When the complex formed by a magnesium-for-silicon substitution and a magnesium-for-silicon substitution in 4H-SiC (P6₃mc) (4H polytype, charge -1, spin 3/2, on the hexagonal site of Si and the quasi-cubic site of Si, about C1 symmetry) is calculated with PBEsol on HSE06 geometries, the combined contribution of all carbon atoms to the net spin magnetisation is 2.65 electrons, the combined contribution of all magnesium atoms to the net spin magnetisation is 0.14 electrons and the combined contribution of all silicon atoms to the net spin magnetisation is 0.20 electrons.